- La₃Ge₃Si (Imm2): DFT (r2SCAN) wavelength (dip in reflectance) 520 nm, reflectance (dip in reflectance) 40 %
- WAlSi (I4mm): DFT (r2SCAN) wavelength (dip in reflectance) 530 nm, reflectance (dip in reflectance) 33 %
- zirconium trichloride (P6₃/mcm): r²SCAN+rVV10 wavelength (dip in reflectance) 450 nm, reflectance (dip in reflectance) 8 %
- Mg₅CuIn₄ (P4/mmm): DFT (r2SCAN) wavelength (dip in reflectance) 480 nm, reflectance (dip in reflectance) 77 %
- LaAlSi (I4₁md): DFT (r2SCAN) wavelength (dip in reflectance) 510 nm, reflectance (dip in reflectance) 42 %
- La₃BiS₂ (P3̄m1): r²SCAN+rVV10 wavelength (dip in reflectance) 600 nm, reflectance (dip in reflectance) 23 %
- LaNbPO (P4/nmm): DFT (r2SCAN) wavelength (dip in reflectance) 740 nm, reflectance (dip in reflectance) 31 %
- La₅Sn₂P₂ (Cmce): r²SCAN+rVV10 wavelength (dip in reflectance) 560 nm, reflectance (dip in reflectance) 39 %
- HfNbAl2 (P4/mmm): DFT (r2SCAN) wavelength (dip in reflectance) 510 nm, reflectance (dip in reflectance) 45 %
- Y5PtTe4 (I4/mmm): r²SCAN+rVV10 wavelength (dip in reflectance) 610 nm, reflectance (dip in reflectance) 19 %
- La6CoRuIn2 (Fm-3m): DFT (r2SCAN) wavelength (dip in reflectance) 410 nm, reflectance (dip in reflectance) 42 %
- Chevrel phase CdMo₆S₈: DFT (r2SCAN) wavelength (dip in reflectance) 520 nm, reflectance (dip in reflectance) 38 %